First-principles data

With PBEsol, we obtain for the band of the Al-O stretch of OH2 bonded to Al (mixed with the motion of the slab's own bonds; 2 modes per cell) on AlN(0001) with three OH and one H2O per four surface Al atoms (one adsorbate on each) (supercell cross-section 1.0 nm²) (remark: the slab has an unscreened polarization field) a harmonic freq. (intensity-weighted avg.) of 609 cm-1. Calculations on an In atom (neighbours O at 2.05, 2.07, 2.15, 2.21 and 2.33 Å; nearest metal In at 3.16 Å; 2.75 Å from the defect) at interstitial H (charge +1; as a hydroxyl; nearest metals Ga at 2.5 Å, Zn at 2.6 Å, In at 2.7 Å, Zn at 2.8 Å and In at 3.0 Å) in amorphous oxide with a metal composition of In:Ga:Zn = 2:1:1 with r²SCAN ΔSCF (remark: not checked against measurements; a learned potential made the glass; includes a lasting rearrangement of the glass; without the cell's charged background, about 0.2 eV higher per unit of positive charge) yield a core-electron binding energy shift ΔCEBE of In 3d from the In mean in the defect-free film of 0.35 eV. Calculations on (2,4-dimethylpentadienyl)(ethylcyclopentadienyl)ruthenium adsorbed on a full inhibitor layer of (dimethylamino)trimethylsilane (bound by SiMe3(NMe2) + H* → SiC3H9* + C2H7N; 2.8 per nm²) on amorphous SiO2 with 4.1 OH per nm² (1.45 nm² cell, gas at 10 Pa) with transition-state theory on HSE06-D3(BJ)//r²SCAN+rVV10 (remark: not checked against measurements; one patch of a glass that a learned potential made; the slab has a lower form; with estimated vibrations) yield a log10(θ) at adsorption-desorption equilibrium for the intact molecule, 250 °C, reactions ignored of -10.0. With binary-encounter-Bethe (BEB) theory on Hartree-Fock orbitals with an ωB97M-V threshold, we obtain for gaseous MoBr4 (name: molybdenum tetrabromide) (remark: not checked against measurements; its ionization threshold is unsure; Hartree-Fock's electronic state may differ from DFT's) a total electron-impact ionization cross section at 70 eV of 19.0 Å², a total electron-impact ionization cross section at 100 eV of 18.0 Å², a total electron-impact ionization cross section at 200 eV of 13.8 Å², a total electron-impact ionization cross section at 500 eV of 7.83 Å² and a total electron-impact ionization cross section at 1000 eV of 4.69 Å². With B3LYP-D4/C-PCM, we obtain for aqueous In(OH)2(H2O)-NH2 (before any attack on the bond shown by the dash, its lowest tautomer has a proton moved) an internuclear distance of the scissile In–N bond to the leaving group of 2.239 Å. Calculations on polar orthorhombic (Pca21) ZrO2 with La on 6.25% of the cation sites and compensating vacancies on 1.56% of the O sites, with the dopants filling adjacent cation planes in turn, normal to the polar phase's b axis (stress-free, Zr30La2O63 cell) with r2SCAN (remark: not checked against measurements) yield a VRH bulk modulus of 189 GPa and a Hill shear modulus, GH of 95 GPa. With rev-vdW-DF2, we obtain for *AlH2 + *CuCl → *AlH2Cl + *Cu on Al-terminated θ-phase CuAl2(001) (remark: this method missed its lab check; the saddle is only one stage's, and another may be higher; a lower minimum lies just before the saddle; DFT didn't follow the whole path) an energy barrier measured from the isolated adsorbed reactants of 0.33 eV. With r2SCAN, we obtain for an In atom (neighbours O at 2.10, 2.13, 2.15 and 2.17 Å; nearest metal Zn at 3.15 Å; 1.93 Å from the defect) with the most spin in its sphere at an O vacancy (charge +1; the missing O was bonded to 2 In, 1 Ga and 1 Zn; nearest metals In at 1.9 Å, Zn at 2.3 Å, In at 2.8 Å, Ga at 3.3 Å and Ga at 3.4 Å) in a-InGaZnO4 obtained at a quenching rate of 270 K ps⁻¹ (remark: a learned potential made the glass; it may ionize in a larger cell; this form is never the stable one in HSE06) a spin-up minus spin-down s-electron count in the atomic PAW sphere of 0.143 electrons, a p-projected spin density integrated over the atomic PAW sphere of 0.076 electrons and a d-orbital spin population in the atom's PAW sphere of 0.004 electrons. Calculations on wurtzite-structure GaN containing 4.17 at.% magnesium and 4.17 at.% hafnium relative to total cations (fully relaxed, single Ga44Mg2Hf2N48 SQS) with r2SCAN (remark: not checked against measurements) yield a unit-cell dimension a of 3.208 Å and a c lattice parameter of 5.199 Å. Calculations on a Ga atom (bonded to 4 O at 1.84 to 1.91 Å) in a-In-Ga-O (cation ratio In:Ga = 1:1) (non-defective cell, melt-quench realization 2) with HSE06 on r²SCAN geometries (remark: such values missed their lab check; a learned potential made the glass) yield a ⁷¹Ga NMR quadrupolar coupling parameter C_Q of 12.9 MHz. With r²SCAN + Landauer transport, we obtain for Zn on the Al site at the Σ3 (112)[1-10] symmetric tilt grain boundary of CsCl-type NiAl (4.98 solute atoms/nm²) (remark: this method missed its lab check on pure metals' clean boundaries; may not be converged) a ΔRA relative to the clean boundary of 0.051 fΩ m², a resistance-area product of 0.342 fΩ m², an average probability of electron reflection of 26.4 % and an areal Landauer conductance of 0.7712 ×10¹⁵ S/m². With HISS, we obtain for one N atom replacing one O atom in amorphous In-Zn oxide (In:Zn atomic ratio 1:2) (n-type limit (EF at the CBM), ½N2 and ½O2 reservoirs, O site with pre-defect bonds to In of 2.11, 2.13, 2.26 and 2.32 Å) (remark: a learned potential made the glass; not checked against measurements, and a related check on crystals missed; one site in one model) a formation energy in charge state -1 of 3.55 eV. Calculations on an In atom occupying a Mo lattice site in 2H-MoSe2 (P63/mmc, no. 194) with DD-RSH-CAM (remark: this method missed its lab check) yield a (-1/0) acceptor level above the valence band of 0.51 eV, a (-1/0) acceptor level below the conduction band of 0.87 eV, a (-2/-1) double acceptor level above the valence band of 1.07 eV and a (-2/-1) double acceptor level below the conduction band of 0.31 eV. With r2SCAN, we obtain for an O atom (bonded to 2 In, 1 Ga and 1 Zn; 3.97 Å from the defect) at an O vacancy holding two H (charge 0; as two H on metals; the missing O was bonded to 1 In and 3 Zn; nearest metals Zn at 1.9 Å, Zn at 1.9 Å, In at 2.1 Å, Zn at 2.2 Å and In at 3.6 Å) in amorphous oxide with a metal composition of In:Ga:Zn = 5:1:6 (remark: not checked against measurements; a learned potential made the glass; with the core hole its sign may differ) an O 1s XPS binding energy shift (initial-state approximation) referenced to the mean of all O sites in the defect-free film of 0.11 eV and an O 1s binding energy shift in the initial-state approximation, relative to the same atom without the defect of 0.03 eV. Calculations on gaseous RuO3 (name: ruthenium trioxide) with PBE0-D3(BJ)//ωB97X-D3(BJ) (remark: not checked against measurements) yield a vertical EA of 2.78 eV and an adiabatic electron affinity EA_ad of 3.14 eV. Calculations on the reaction SiHCl2* → SiHCl* + Cl* on Si-terminated ZrSi2(021) (axes c < a < b) with r²SCAN+rVV10//rev-vdW-DF2 (remark: not checked against measurements) yield an energy of reaction with all species adsorbed separately of -0.68 eV. Calculations on one impact of a neutral 8 eV He atom on bare W(100) (incident along the normal, on a line that passes 1.45 Å from W at the top and 1.35 Å from W 1.5 Å below the top, slab at 0 K, at the moment of the greatest force on the projectile) with r²SCAN+rVV10 on r²SCAN geometries (remark: not checked against measurements; one trajectory, not a mean) yield a system potential energy measured from that of the unperturbed target and the free projectile of 3.15 eV. Calculations on pseudomorphic Pd on V(110) (3 monolayers) with r²SCAN+rVV10 (remark: the slab's magnetism may be an artefact) yield a Φ of 5.30 eV, a nearest-neighbour distance between first-layer atoms and substrate V atoms of 2.59 Å, a QTAIM (Bader) charge per atom of the first layer of -0.38 e, an absolute Hirshfeld spin moment per atom of the top layer of 0.00 Bohr magnetons and a d-band center (εd) of the topmost layer relative to EF of -1.94 eV. Calculations on an O atom (bonded to 1 In and 3 Zn at 1.89 to 2.14 Å) in amorphous oxide with a metal composition of In:Ga:Zn = 4:2:3 (non-defective cell, melt-quench realization 4) with HSE06 on r²SCAN geometries (remark: such values missed their lab check; a learned potential made the glass) yield a nuclear quadrupole coupling constant C_Q of ¹⁷O of -2.12 MHz. Calculations on Yb(C5H5)3(cr) (molecular solid, space group P212121, 4 formula units in the primitive cell) with rev-vdW-DF2 yield a mean Yb–C bond distance of 2.641 Å, a smallest intermolecular C–H separation of 2.65 Å, a smallest intermolecular H–H separation of 2.20 Å, a smallest intermolecular C–C separation of 3.37 Å and a smallest intermolecular Yb–C separation of 3.95 Å. Calculations on the reaction HMe-amd* → Me-amd* + H* on Si-terminated MnP-type RhSi(011) (axes b < a < c) (HMe-amd: N,N'-dimethylacetamidine, Me-amd: N,N'-dimethylacetamidinate) with rev-vdW-DF2 (remark: not checked against measurements) yield an energy of reaction with all species adsorbed separately of -0.14 eV. With HSE06-D3(BJ)//r²SCAN+rVV10, we obtain for the etch step *HfBr2 + HBr(g) → *HfBr2-Br + H (on 1 O) (HBr splitting its H-Br bond; once the site has reacted with 2 HBr) on bare a-HfO2 (1.19 nm^2 surface supercell) (remark: not checked against measurements; a barrierless path may exist; a higher saddle may lie on the way; one patch of a glass that a learned potential made) an Ea from an intermediate of 1.41 eV and an ETS relative to the separated reactants of -0.48 eV. With binary-encounter-Bethe (BEB) theory on Hartree-Fock orbitals with an ωB97M-V threshold, we obtain for gaseous HfCl2(NEt2) (name: dichloro(diethylamido)hafnium) (remark: not checked against measurements; Hartree-Fock's electronic state may differ from DFT's) a maximum total electron-impact ionization cross section of 22.7 Å² and an incident electron energy at maximum ionization cross section of 73 eV. With harmonic transition-state theory on rev-vdW-DF2, we obtain for the elementary step Al(N(CH3)2)3* + RhCl(CO)2* → Al(N(CH3)2)3Cl* + Rh(CO)2* on RhAl(110) with mixed Al/Rh termination (remark: this method missed its lab check on barriers) a common logarithm of the rate constant of the forward reaction in s⁻¹ per site, at 200 °C and unit coverages of 1.2, a common logarithm of the rate constant of the forward reaction in s⁻¹ per site, at 300 °C and unit coverages of 3.2, a common logarithm of the rate constant of the forward reaction in s⁻¹ per site, at 400 °C and unit coverages of 4.7 and a log₁₀(k_−1/s⁻¹), reverse step, per site with θ = 1 for each reacting adsorbate, T = 300 °C of 0.5. With transition-state theory on optB88-vdW//r²SCAN+rVV10, we obtain for the reaction Mo(NtBu)2(NMe2)2 → Mo(NtBu)2(NMe2)* + NMe2* (with further changes of bonds; Mo(NtBu)2(NMe2)2 = bis(tert-butylimido)bis(dimethylamido)molybdenum) on Cu2O(100) with bridging OH at an areal density of 5.6/nm², standing in for copper's native oxide (at a gas pressure of 10 Pa, in a 1.43 nm² simulation cell) (remark: r2SCAN+rVV10 missed its lab check on sticking probabilities; a lower path may exist; other bonds change too; the product can fall back, so it assumes a further step that takes 1 s; with estimated vibrations) a log10 of the site-normalized net reaction rate in s⁻¹ at 150 °C, with competing channels neglected of -3.0, a log10 of the site-normalized net reaction rate in s⁻¹ at 250 °C, with competing channels neglected of -3.6, a log10 of the site-normalized net reaction rate in s⁻¹ at 350 °C, with competing channels neglected of -4.3 and a log10 of the site-normalized net reaction rate in s⁻¹ at 450 °C, with competing channels neglected of -6.1. With one-shot HSE06 on r²SCAN+rVV10 orbitals and geometries, we obtain for a freestanding Hf0.5Zr0.5O2 membrane with (010) faces and 6 cation layers, derived from the monoclinic P21/c polymorph (Hf and Zr ordered on alternate planes, bare 1×2 slab) (remark: not checked against measurements; the k-mesh can miss a band edge) a bulk-referenced electron affinity (average of the two surfaces) of 3.45 eV. With r²SCAN-D4//ωB97X-D3(BJ), we obtain for the reactant complex of the gas-phase abstraction Ru(EtCp)2 + OH → Ru(cyclo[C(CH2CH2)CHCHCHCH])(EtCp) + H2O (spin multiplicity 2) (remark: not checked against measurements) a ΔH(298 K) relative to separated reactants of -57.2 kJ/mol. With r²SCAN+rVV10//rev-vdW-DF2, we obtain for CCHCHCHCC adsorbed on the Mo(321) surface (remark: the same calculation in rev-vdW-DF2 missed its lab check) a ΔE_form (ref. CH4(g) and H2(g)) of 5.07 eV. Calculations on the reaction Co(tmeda)* → Co* + tmeda* on Si-terminated CoSi2(111) precovered with 2.7 Co per nm² (1.12 nm² cell, tmeda: tetramethylethylenediamine) with RPBE//rev-vdW-DF2 (remark: this method puts whole depositions too far uphill) yield an energy of reaction with all species adsorbed separately of -0.03 eV. With HSE06+D3(BJ), we obtain for an O vacancy near the interface of amorphous SiO2 on monolayer MoS2 (1.8 Å into the amorphous SiO2 from interface 1, at a site bonded to 2 Si) (remark: one site in one model) an integrated spin density in charge state +2 of 0.00 Bohr magnetons and a shortest Si–Si internuclear distance across the vacancy with defect charge q = +2 of 4.89 Å. Calculations on the gas-phase dissociative ionization e⁻ + AlMe2(NH3) → AlMe(NH3) + CH3⁺ + 2 e⁻ with PBE0-D3(BJ)//ωB97X-D3(BJ) (remark: not checked against measurements) yield a reaction threshold energy from thermochemistry at 0 K of 12.36 eV. With HSE06, we obtain for interstitial Ga in wurtzite GaN (P63mc) (charge +2, spin 1/2, about C3v symmetry, nucleus: N with 4 Ga at 1.93 to 1.95 Å, 5.85 Å from the atom with the most spin, mean of 3 alike) (remark: the sign means little, as η is near 1) a CQ(¹⁴N) of 0.12 MHz and an EFG asymmetry (Vxx − Vyy)/Vzz of 0.92.